Calculated properties

Compound  Symmetry  Method  Remark  Highest phonon wavenumber at q = 0 (without LO–TO splitting) [1/cm]
Bi2Te2S  #11  r²SCAN+rVV10  without LO-TO splitting  240